gaseous SnO(OH), name: hydroxooxotin | G0W0@ωB97X-D3(BJ)//ωB97X-D3(BJ) (remark: not checked against measurements) | binding energy of occupied level 7, counted from the highest, with levels of like energy grouped: 12.4 eV | binding energy of occupied level 8, counted from the highest, with levels of like energy grouped: 14.0 eV | binding energy of occupied level 9, counted from the highest, with levels of like energy grouped: 14.4 eV | binding energy of occupied level 10, counted from the highest, with levels of like energy grouped: 14.7 eV | binding energy of occupied level 11, counted from the highest, with levels of like energy grouped: 17.1 eV | binding energy of occupied level 12, counted from the highest, with levels of like energy grouped: 27.3 eV
step [CH3][N]1[Si]2[N]([CH3])[C]12[CH3]* -> cyclo[C(CH3)N(CH3)SiN(CH3)]* on Co(0001) | harmonic transition-state theory on optB88-vdW//rev-vdW-DF2 (remark: the same calculation in rev-vdW-DF2 missed its lab check on barriers; an earlier saddle may be higher; further bonds break past the saddle) | lg(k_fwd/s⁻¹) at 200 °C: 2.5 | lg(k_fwd/s⁻¹) at 300 °C: 3.7 | lg(k_fwd/s⁻¹) at 400 °C: 4.6 | log10 of the reverse rate constant in s⁻¹ at 300 °C: 10.2
GeSe2 glass, reaction Se-Se + CH3OH → Se-OCH3 + H-Se of one molecule with one Se-Se bond, at one 2.36 Å bond picked for a low transition state, with the attacked Se bonded to 1 Ge and 1 Se, and the leaving Se to 1 Se and 1 Ge at an angle of 101° to the bond | PBE0-D3(BJ) on r2SCAN+rVV10 geometries (remark: barely checked against measurements; a learned potential made the glass; probably about 0.2 eV too low, to judge by coupled cluster on molecules; a higher saddle may lie on the way) | relative TS energy ΔETS (w.r.t. the gas-phase reactant and guest-free glass): 1.44 eV | barrier to reaction from the molecule's energetically most favourable state beside the bond: 1.76 eV
PtS2 monolayer on a polar CuBiP2S6 monolayer, √3×√3/1×1 supercell, twist angle 30°, polar layer strained to match, its polarization pointing away from PtS2, which is on its Cu-free side | rev-vdW-DF2 (remark: not checked against measurements) | conduction-band minimum (CBM) energy of PtS2, with the vacuum level below the polar layer set to zero: -4.333 eV
acetic acid adsorbed on bare α-Al2O3(1-102), non-dissociative adsorption, θ = 0.82 nm⁻² | ωB97M-V//r2SCAN+rVV10 (remark: at best metastable, as a reacted form is lower in r2SCAN+rVV10) | adsorption energy, defined as E(adsorbate/surface) − E(surface) − E(free adsorbate): -2.04 eV
perovskite SrZrO3 with 1 Sr replaced by Zn in a supercell of 8 formula units, stress-free cell, Pm, pseudocubic setting with a ≤ b ≤ c | PBEsol on r2SCAN+rVV10 geometries (remark: not checked against measurements) | a-axis Born effective charge averaged over the Zr atoms: 6.00 e | mean Born charge of zirconium in the b direction: 5.84 e | mean Zr Born charge Z* parallel to the c axis: 5.75 e | a-axis Born effective charge averaged over the O atoms: -2.82 e | mean Born charge of oxygen in the b direction: -2.76 e | mean O Born charge Z* parallel to the c axis: -2.72 e
W on Ni sites at the coincidence-matched bcc Ta(110)/NiAl(110) interface, 0.70 nm² of interface per solute atom, supercell with 2:3 surface cells, rotation angle 0°, in-plane strains in Ta of 0.1% and 0.1% | RPBE (remark: not checked against measurements; an idealized interface, with no sites tried inside the Ta) | segregation energy at the most stable site, relative to a substitutional site in bulk NiAl (negative = favorable segregation): -0.75 eV
a-GaZnO (Ga:Zn = 1:2), O atom (of a hydroxyl; neighbours Ga at 1.94 Å (which has 4 O), Zn at 2.04 Å (4 O), Zn at 2.18 Å (2 O); H at 1.005 Å; 1.01 Å from the defect) at interstitial H (charge -1; as a hydroxyl; nearest metals Ga at 2.5 Å, Zn at 2.6 Å, Zn at 2.7 Å, Zn at 2.8 Å and Ga at 2.8 Å) | HSE06 ΔSCF on r2SCAN geometries (remark: a learned potential made the glass; metals trap two of the electrons, and in HSE06 such forms are almost never as stable as charge +1; without the cell's charged background, about 0.2 eV higher per unit of positive charge) | ΔBE(O 1s) relative to the O mean in the defect-free film: 1.51 eV
amorphous HfO2 with 2 Cl substituted for each O at 7.5 per nm², from the bare surface, recoil ejection of HfCl4 from the surface, recoil of 5.693 eV along the outward normal given to the entire HfCl4 group with the ligands it shares with neighbours, 2 Hf–Cl and 1 Cl–Hf surface bonds, Hf 1.39 Å beneath the top atom, cell area 1.19 nm², 0 K, one trajectory | r2SCAN molecular dynamics (remark: a learned potential made the glass) | rise in potential energy 29.04 fs into the simulation: 0.58 eV | rise in potential energy 59.04 fs into the simulation: 0.84 eV | rise in potential energy 95.04 fs into the simulation: 1.07 eV | rise in potential energy 131.04 fs into the simulation: 1.68 eV | rise in potential energy 167.04 fs into the simulation: 1.59 eV | rise in potential energy 206.04 fs into the simulation: 1.82 eV
otherwise clean GaN(10-10), reaction N2H4(g) + CH3* → N2H3* + CH4(g) (exchange with a surface group; the molecule's H atom bonds to the surface group's C atom, and the rest of the molecule stays on the surface) at a surface Ga atom, a neighbouring N bears H, 1.32 nm² cell | transition-state theory on rev-vdW-DF2//r2SCAN+rVV10 (remark: not checked against measurements) | common logarithm of the barrier-crossing frequency per free site, in s⁻¹, from the gas at 1 Torr and 700 °C: 1.7 | common logarithm of the barrier-crossing frequency per free site, in s⁻¹, from the gas at 1 Torr and 900 °C: 1.7 | common logarithm of the barrier-crossing frequency per free site, in s⁻¹, from the gas at 1 Torr and 1100 °C: 1.8 | log10 of the rate constant in s⁻¹ from the adsorbed state at 700 °C: 3.8 | log10 of the rate constant in s⁻¹ from the adsorbed state at 900 °C: 5.5 | log10 of the rate constant in s⁻¹ from the adsorbed state at 1100 °C: 6.7
a-GaZnO (Ga:Zn = 5:1), Zn atom (bonded to 4 O; 3.14 Å from the defect) at interstitial H (charge +1; as a hydroxyl; nearest metals Ga at 2.3 Å, Zn at 2.3 Å, Ga at 2.6 Å, Ga at 2.7 Å and Ga at 2.8 Å) | r2SCAN meta-GGA (remark: such values missed their lab check; a learned potential made the glass; includes a lasting rearrangement of the glass) | ⁶⁷Zn C_Q: 13.1 MHz | EFG tensor asymmetry: 0.80
a-GaZnO (Ga:Zn = 1:1), Zn atom (bonded to 4 O; 3.74 Å from the defect) at an O vacancy (charge 0; the missing O was bonded to 1 Ga and 3 Zn; nearest metals Zn at 1.5 Å, Zn at 1.6 Å, Zn at 1.9 Å, Ga at 1.9 Å and Zn at 3.7 Å) | r2SCAN meta-GGA (remark: not checked against measurements; a learned potential made the glass; with the core hole its sign may differ) | initial-state Zn 1s core-level shift (CLS) from the mean Zn binding energy in the defect-free film: -0.22 eV | Zn 1s binding energy shift without final-state effects, relative to the same atom in the absence of the defect: 0.19 eV
hexagonal AlTi2C in P63/mmc, vacancy-mediated chromium diffusion, replacing aluminum, with an aluminum-site vacancy as its partner | r2SCAN meta-GGA (remark: this method missed its lab check) | diffusion activation energy at constant vacancy concentration: 0.76 eV
TiN in Fm-3m, (332) surface, unreconstructed, vicinal to Ti-ended (111), lowest-energy edge termination in PBEsol at midway chemical potentials, whose least coordinated atom is Ti with 3 neighbours, with 0.67 more N atoms per period than the crystal and its terraces would have | r2SCAN+rVV10 on rescaled PBEsol geometries (remark: not checked against measurements; run without spin, though a magnetic state lies lower) | work function Φ: 4.47 eV [experiment: TiN (Fm-3m): work function = 3.75 eV]
m-zirconium(IV) oxide, Ti_{Zr}–O_{i}, charge +1, spin 1/2, about C1 symmetry, nucleus: O with 3 Zr at 2.06 to 2.14 Å and 1 O at 2.27 Å, 2.27 Å from the atom with the most spin | HSE06 hybrid DFT | principal component of A(¹⁷O) with the smallest absolute value: -1.04 MHz | ¹⁷O HFC principal value Aii (second largest in magnitude): -1.23 MHz | ¹⁷O A-tensor eigenvalue of largest magnitude: -66.1 MHz | core-polarization contribution to the ¹⁷O isotropic hyperfine coupling constant: 18.4 MHz
wurtzite Zn0.67Mg0.33O with La on 8.33% of the cation sites and compensating vacancies on 4.17% of the cation sites, stress-free, one quasi-random Zn26Mg16La4O48 cell, uniform polarization reversal through the layered hexagonal structure | GGA-PBEsol (remark: not checked against measurements; includes an atom's hop to another site) | spontaneous polarization Ps (half the switched charge along c): 80.9 μC cm⁻²
hexagonal rhenium in P63/mmc, free-standing [0001] nanowire (d = 1 nm), temperature 300 K, axial current flow, 24 atoms in the 1D unit cell | PBEsol + non-self-consistent spin-orbit coupling on rescaled r2SCAN geometries (remark: not checked against measurements) | ballistic conductance: 9.09 G₀ | ballistic Landauer conductance per cross-sectional area G/A: 0.896 ×10¹⁵ S/m² | ballistic conductance per area normalized to the bulk value: 0.901 | conductivity relative to bulk at the same constant relaxation time: 0.440
zinc blende boron nitride, Si_{B} center, charge 0, spin 1/2, about C3v symmetry, nucleus: B with 4 N at 1.54 to 1.58 Å, 2.62 Å from the atom with the most spin, mean of 3 alike | r2SCAN on HSE06 geometries (remark: this charge is never the stable one; the cell is far too small for this state; in a test radical the isotropic part was over 25% off the all-electron value) | isotropic ¹¹B hyperfine coupling constant: 1.38 MHz | axial part b of the boron-11 hyperfine tensor (where A∥ = a + 2b): 0.74 MHz
non-crystalline In–Ga–Zn oxide with [In]:[Ga]:[Zn] = 1:3:2, O atom (bonded to 1 In, 1 Ga and 2 Zn at 1.86 to 2.26 Å), pristine, quenched model 8 | LAK on r2SCAN geometries (remark: such values missed their lab check; a learned potential made the glass) | C_Q(¹⁷O): -2.45 MHz
β-Si3N4(0001) terminated with 6.0 NH2 and 6.0 NH groups per nm², reaction N-H* + BF3 → N-BF2* + HF (first ligand exchange), cell area 1.50 nm² | r2SCAN+rVV10 | vacuum-referenced highest occupied level of the unreacted slab: -4.24 eV | energy of the slab's lowest unoccupied state relative to the vacuum level before reaction: -0.53 eV | change in outward electric dipole moment per cell on forming the activated complex from the unreacted surface: -0.62 e Å
an O vacancy near the interface of orthorhombic Hf0.5Zr0.5O2(100) on amorphous Al2O3, 2.8 Å into the orthorhombic Hf0.5Zr0.5O2 from interface 2, at a site bonded to 2 Hf + 2 Zr | r2SCAN meta-GGA (remark: one site in one model; the same calculation in HSE06 missed its lab check) | position of the +2/+1 level above the valence-band top of orthorhombic Hf0.5Zr0.5O2: 3.01 eV | position of the +1/0 level above the valence-band top of orthorhombic Hf0.5Zr0.5O2: 3.17 eV | position of the 0/-1 level above the valence-band top of orthorhombic Hf0.5Zr0.5O2: 4.31 eV
rutile SnO2 in P42/mnm, Rh on Sn's site, net spin 1 μB at charge 0 and 0 μB at charge -1 | HISS (remark: this method missed its lab check) | acceptor ionization energy (1−/0): 2.51 eV | acceptor level (1−/0) below Ec: 1.54 eV
low-density a-InGaZnO4 model with ρ = 5.53 g·cm⁻³, O atom (bonded to 1 In, 1 Ga and 2 Zn; 2.10 Å from the defect) at an O vacancy with one H 4.3 Å away (charge +1; as H on metal; the missing O was bonded to 3 Ga and 1 Zn; the metals nearest to the vacant site are Ga at 2.1 Å, Zn at 2.2 Å, Ga at 2.4 Å, Ga at 2.5 Å and Ga at 3.1 Å) | HSE06 on r2SCAN geometries (remark: such values missed their lab check; a learned potential made the glass; the structure isn't a minimum in HSE06) | C_Q(¹⁷O): -2.08 MHz
non-crystalline In–Ga–Zn oxide with [In]:[Ga]:[Zn] = 2:3:1, O atom (bonded to 3 In and 1 Ga; 2.48 Å from the defect) at interstitial H (charge -1; as H on metal; nearest metals Ga at 1.7 Å, In at 2.2 Å, Ga at 2.8 Å, Zn at 2.9 Å and In at 3.0 Å) | HSE06 on r2SCAN geometries (remark: such values missed their lab check; a learned potential made the glass; usually not the lowest form at this charge; includes a lasting rearrangement of the glass; the sign means little, as η is near 1) | C_Q(¹⁷O): -2.29 MHz
cubic gallium monoarsenide, Hf_{Ga} center, charge-neutral, 1 unpaired spin | r2SCAN meta-GGA | Hf displacement from the ideal lattice site: 0.00 Å
Si(100)-p(2×2), bare, with buckled dimers, reaction AlCl3 → AlCl2* + Cl* (dissociative adsorption), cell area 1.18 nm² | HSE06-D3(BJ)//r2SCAN+rVV10 (remark: not checked against measurements) | ΔE_ads of the pre-reaction complex (negative when bound): -2.38 eV | final-state energy referenced to the separated reactants: -2.14 eV | ΔE from the isolated reactants to the product at the lowest-energy site found: -2.44 eV
4H-carborundum in P63mc, S_{C}–F_{i}, 4H polytype, charge 0, spin 1/2, on the hexagonal site of C, about Cs symmetry, nucleus: C with 4 Si at 1.88 to 1.89 Å, 3.55 Å from the atom with the most spin, mean of 2 alike | PBEsol on HSE06 geometries (remark: probably depends on the cell's size; a mean over unlike nuclei or directions) | ¹³C isotropic hyperfine parameter a_iso: 29.6 MHz | dipolar ¹³C hyperfine coupling constant T (A∥ = a_iso + 2T): 0.11 MHz | spin-up minus spin-down electron count in the atom's Voronoi cell: 0.006 electrons
zinc-blende InP in F-43m, Cd on In's site next to O on P's site, charge 0, atom: P with 3 In at 2.53 to 2.56 Å and 1 Cd at 2.54 Å, 2.5 Å from the defect | r2SCAN ΔSCF (remark: such values missed their lab check, which had only other elements; HSE06 may give another structure; one k-point can split like atoms by about 0.3 eV) | P 2p XPS chemical shift relative to the defect-free host: -0.22 eV | P 2p BE shift due to initial-state effects, relative to the perfect lattice: -0.22 eV | screening contribution to the P 2p binding-energy shift with respect to the pristine crystal: 0.00 eV
N2O* decomposition to N2* and O* on the (111) face of iridium carrying 3.1 acetylacetonate groups per square nanometer, 1.61 nm² cell, acac: acetylacetonate | harmonic transition-state theory on r2SCAN+rVV10//rev-vdW-DF2 (remark: the same calculation in rev-vdW-DF2 missed its lab check on clean surfaces' barriers; the layer has a lower arrangement that the search missed; the search may have missed a lower arrangement of the layer) | log10 of the reactive sticking probability at 300 °C, assuming no blocking by the layer: 0.0
clean InAs(110) surface, reaction Bi(CH3)3(g) → Bi(CH3)2* + CH3* (dissociative adsorption; Bi(CH3)2 goes to the As atom and CH3 to the In atom) at two bonded surface atoms (bare In and bare As), 1.57 nm² supercell | r2SCAN+rVV10 | transition-state interatomic distance of the Bi–As bond made in the reaction: 3.16 Å | transition-state interatomic distance of the C–In bond made in the reaction: 2.29 Å | R(Bi-C) in the transition-state geometry, bond broken: 3.02 Å | lower bound on the imaginary vibrational wavenumber of the transition state: 142 cm-1
additional F atom in a-WN, in one cell, at the highest saddle of the easiest endless path, with nearby atoms W 1.99, W 2.13, W 2.14, N 2.26, N 2.27 Å away, without zero-point energy | r2SCAN meta-GGA (remark: not checked against measurements; a cell of the glass isn't fully settled; the settled glass's own saddles weren't calculated, which makes the barrier unsure; for H in metallic glasses such barriers are mostly above the measured ones; a learned potential made the glass) | permeation activation energy (per atom, referenced to gas-phase F2): -0.19 eV
cubic TiRu in Pm-3m, vacancy-mediated rhodium diffusion, starting pair Rh_Ti–V_Ti, lowest pair with Rh at Ru's site, elemental or spontaneous-vacancy rich limits, no competing compounds | PBEsol on r2SCAN geometries (remark: the same calculation in r2SCAN missed its lab check; an upper bound; diffusion in real samples may be far faster) | Ea for diffusion, equilibrium cv, Ru-rich: 4.77 eV | Ea for diffusion, equilibrium cv, Ti-rich: 6.28 eV